DFT results

With r2SCAN+U, we obtain for AgFeNiO₅Sn in Cmc2₁, No. 36 a largest atomic moment of 3.81 μB, a magnetisation of 0.00 T and a lead of parallel spins over the best other order of -58 meV per magnetic atom. With DFT (PBEsol), we obtain for Co3Rh5 in P63/mmc (remark: the magnetic order is undecided) a largest atomic moment of 1.91 μB, a magnetisation of 0.00 T, a size of the spin polarisation at Fermi level of 0.00 % and a lead of parallel spins over the best other order of -5 meV per magnetic atom. With DFT (r2SCAN), we obtain for CoRhSnV in F4̄3m, No. 216 a largest atomic moment of 1.53 μB, a magnetisation of 0.60 T, a size of the spin polarisation at Fermi level of 100 % and a lead of parallel spins over the best other order of 41 meV per magnetic atom. With r2SCAN+rVV10, we obtain for BiCuVO4(O2) in P21/c (remark: the magnetic order is undecided) a largest atomic moment of 0.61 μB, a magnetisation of 0.10 T and a lead of parallel spins over the best other order of 0.0 meV per magnetic atom. With DFT (r2SCAN), we obtain for Al₂B₆Fe₂₁ in Fm3̄m, No. 225 a largest atomic moment of 3.05 μB, a magnetisation of 1.91 T, a size of the spin polarisation at Fermi level of 28 % and a lead of parallel spins over the best other order of 47 meV per magnetic atom. With r2SCAN+U, we obtain for Sr3Fe4O9 in Im-3 a largest atomic moment of 3.99 μB, a magnetisation of 0.11 T and a lead of parallel spins over the best other order of -266 meV per magnetic atom. With r2SCAN+rVV10, we obtain for AgTa₂Te₆Y in P1̄, No. 2 a largest atomic moment of 0.26 μB. With DFT (r2SCAN), we obtain for BaFeKO₄Zn in P1̄, No. 2 a largest atomic moment of 3.57 μB, a magnetisation of 0.00 T and a lead of parallel spins over the best other order of -308 meV per magnetic atom.